As<sub>2</sub>CrRu (space group Pmc2<sub>1</sub>); HSE06 hybrid DFT; magnetic moment: 0.77 μB per atom
Co<sub>4</sub>NbTi (space group R3m); DFT (PBEsol); magnetic moment: 0.15 μB per atom